Simulation summary

Cu1 In1 S1 Te1 (I2₁2₁2₁, No. 24)
functional: r²SCAN+rVV10
V/N: 25 Å^3/atom

Nb2 Sn1 Ta1 (P4₂/mmc, No. 131)
functional: DFT-r2SCAN
calculated electronic band gap: 0.0 eV

Pb3MgSeS3 (I-43m)
functional: r²SCAN+rVV10
mass density: 6.86 g cm⁻³
cohesive energy (E_coh): 3.75 eV/atom

Se3 Sn2 (P3̄m1, No. 164)
functional: rev-vdW-DF2
formation energy from the elements: -0.4 eV/atom

Cu1 O2 Pt1 (I4̄m2, No. 119), temperature: 300, grain: 50
functional: Boltzmann equation in r²SCAN+U
remark: without scattering by spins
orientationally averaged lattice contribution to the thermal conductivity for a crystallite size of 50 nm at 300 K (DFT+U, r2SCAN functional): 5.8 W m-1 K-1

Sb2 Se2 Te1 (R3m, No. 160), (0001) surface plane
functional: DFT-r2SCAN
surface energy γ: 0.1 J/m2

Te3 Zr1 (P2₁/m, No. 11), (001) surface plane
functional: r²SCAN+rVV10
surface energy γ: 0.2 J/m2

Ho1 Te2 Tl1 (R3̄m, No. 166), (0001) surface plane
functional: r²SCAN+rVV10
remark: 4f levels left out
IP: 3.8 eV

O8 P2 Zn3 (C2, No. 5)
functional: DFT-HSE06
formation energy from the elements: -2.0 eV/atom
experiment: O8 P2 Zn3 (phase not stated): formation enthalpy = -2899.5 kJ/mol (298 K)

Bi1 Nb2 V1 (P4₂/mmc, No. 131)
functional: DFT-r2SCAN
V/N: 18 Å^3/atom

Ag1 Au1 Mg1 Si1 Te4 (I4̄, No. 82)
functional: r²SCAN+rVV10
formation energy from the elements: -0.3 eV/atom

In1 Li1 P1 (P3̄m1, No. 164)
functional: DFT-HSE06
magnetic moment: 0.0 μB/atom